Simulation summary

* lutetium oxybromide (space group No. 129): DFT (r2SCAN) computed energy gap 4.92 eV
* CsBTeS (space group C2/m): r2SCAN+rVV10 computed energy gap 1.84 eV